With r2SCAN+D3(BJ), we obtain for Mg3Sn5O8 (space group #6) a lattice parameter along the a axis of 4.405 Å, a unit cell dimension b of 3.926 Å and a cell parameter along the c axis of 14.12 Å.
With r²SCAN, we obtain for a Li(Ge) center in Ca4GeSe5 (space group #79) (on 1 of 4 sublattice sites) a lattice parameter along the a axis of 9.301 Å, a cell parameter along the c axis of 5.901 Å, an avg. dopant–NN distance (6 neighbors) of 2.991 Å and a relative variation of the volume per atom of -0.945 %.
Calculations on a Ge(Ga) center in Fe6Ga2B (space group #157) (on 1 of 6 sublattice sites) with r²SCAN yield a lattice parameter along the a axis of 6.404 Å, a cell parameter along the c axis of 2.929 Å, an avg. dopant–NN distance (9 neighbors) of 2.496 Å and a relative variation of the volume per atom of -0.387 %.
Calculations on Sc3Zn2Ga (space group #164) with r²SCAN yield a lattice parameter along the a axis of 4.710 Å and a cell parameter along the c axis of 5.778 Å.
Calculations on Zn substituting for In (site 4 of 4) in AuAgIn (space group P3m1) (1 in 16) with r²SCAN yield a lattice parameter along the a axis of 3.167 Å, a cell parameter along the c axis of 26.86 Å, an avg. dopant–NN distance (12 neighbors) of 2.962 Å and a relative variation of the volume per atom of -1.080 %.
Calculations on Zn2TaN3 (space group #36) with HSE06 yield a lattice parameter along the a axis of 9.849 Å, a unit cell dimension b of 5.757 Å, a cell parameter along the c axis of 5.377 Å, a density ρ of 7.707 g/cc, an average nearest-neighbor distance ⟨dNN⟩ of 1.958 Å and a shortest interatomic contact of 1.906 Å.
With r²SCAN, we obtain for CaY2ZrO6 (space group #146) a lattice parameter along the a axis of 5.707 Å and a cell parameter along the c axis of 14.95 Å.
With r²SCAN, we obtain for an Al(Pb) center (site 1 of 3) in ordered PbS0.4Te0.6 (space group #166) (on 1 of 20 sublattice sites) a lattice parameter along the a axis of 4.447 Å, a cell parameter along the c axis of 54.02 Å, an avg. dopant–NN distance (6 neighbors) of 2.973 Å and a relative variation of the volume per atom of -1.548 %.
Calculations on Al7PSb6 (space group I-4m2) with r²SCAN yield a lattice parameter along the a axis of 4.300 Å and a cell parameter along the c axis of 42.45 Å.
With r²SCAN, we obtain for a Hf(La) center in LaAuS2 (space group #12) (on 1 of 9 sublattice sites) a lattice parameter along the a axis of 7.433 Å, a unit cell dimension b of 4.451 Å, a cell parameter along the c axis of 7.100 Å, an avg. dopant–NN distance (6 neighbors) of 2.590 Å and a relative variation of the volume per atom of -4.149 %.
With r²SCAN, we obtain for HgSnBi2 (space group #166) a lattice parameter along the a axis of 4.404 Å, a cell parameter along the c axis of 21.70 Å, a density ρ of 10.08 g/cc, an average nearest-neighbor distance ⟨dNN⟩ of 3.119 Å and a shortest interatomic contact of 3.119 Å.
Calculations on an Al(Si) center in La2RhSi3 (space group #191) (on 1 of 12 sublattice sites) with r²SCAN yield a lattice parameter along the a axis of 8.345 Å, a cell parameter along the c axis of 4.360 Å, an avg. dopant–NN distance (3 neighbors) of 2.449 Å and a relative variation of the volume per atom of 0.897 %.
Calculations on a Cd(Cu) center in LuCu2O4 (space group #88) (on 1 of 8 sublattice sites) with PBEsol yield a lattice parameter along the a axis of 5.610 Å, a cell parameter along the c axis of 9.524 Å, an avg. dopant–NN distance (4 neighbors) of 2.178 Å and a relative variation of the volume per atom of 2.785 %.
Calculations on a Pt(Co) center (next to 7 Si and 1 V) in VCo2Si3 (space group #160) (on 1 of 8 sublattice sites) with r²SCAN yield a lattice parameter along the a axis of 3.780 Å, a cell parameter along the c axis of 19.22 Å, an avg. dopant–NN distance (8 neighbors) of 2.476 Å and a relative variation of the volume per atom of 2.764 %.
Calculations on Ti2NbIn (space group #225) with r²SCAN yield a lattice parameter along the a axis of 6.595 Å, a density ρ of 7.028 g/cc, an average nearest-neighbor distance ⟨dNN⟩ of 2.856 Å and a shortest interatomic contact of 2.856 Å.
With r²SCAN, we obtain for La2Rh3CuGa4 (space group #115) a lattice parameter along the a axis of 4.308 Å and a cell parameter along the c axis of 10.11 Å.